When an O atom (of a hydroxyl; neighbours Zn at 1.98 Å (which has 4 O), In at 2.20 Å (6 O), In at 2.46 Å (6 O); H at 0.980 Å; 0.98 Å from the defect) at interstitial H (charge +1; as a hydroxyl; nearest metals Zn at 2.4 Å, In at 2.7 Å, In at 2.9 Å, Zn at 2.9 Å and In at 2.9 Å) in amorphous form of InGaZnO₄ is calculated with HSE06 on r²SCAN geometries (remark: such values missed their lab check; a learned potential made the glass; includes a lasting rearrangement of the glass), the nuclear quadrupole coupling constant C_Q of ¹⁷O is -5.97 MHz and the quadrupole asymmetry parameter η is 0.26.
When an O atom (bonded to 4 In; to 5 In without the defect; 3.59 Å from the defect) at an O vacancy (charge +2; the missing O was bonded to 3 In and 1 Zn; nearest metals Zn at 2.5 Å, In at 2.6 Å, In at 2.7 Å, In at 2.7 Å and In at 3.0 Å) in amorphous indium zinc oxide with an atomic In:Zn ratio of 5:1 is calculated with HSE06 on r²SCAN geometries (remark: such values missed their lab check; a learned potential made the glass), the nuclear quadrupole coupling constant C_Q of ¹⁷O is -1.93 MHz.
When an O atom (bonded to 2 In, 1 Ga and 1 Zn; to 2 In and 1 Ga without the defect; 3.60 Å from the defect) at interstitial H (charge +1; as a hydroxyl; nearest metals Zn at 2.4 Å, In at 2.6 Å, Ga at 2.6 Å, In at 2.7 Å and In at 2.8 Å) in a-InGaZnO (In:Ga:Zn = 10:1:1) is calculated with HSE06 on r²SCAN geometries (remark: such values missed their lab check; a learned potential made the glass; the sign means little, as η is near 1), the nuclear quadrupole coupling constant C_Q of ¹⁷O is 3.75 MHz.
We ran HSE06 on r²SCAN geometries on an O atom (bonded to 3 In and 1 Ga at 1.99 to 2.44 Å) in a-InGaZnO (In:Ga:Zn = 2:1:1) (melt-quench model no. 3, without defects) (remark: such values missed their lab check; a learned potential made the glass) and found that its nuclear quadrupole coupling constant C_Q of ¹⁷O is -2.65 MHz.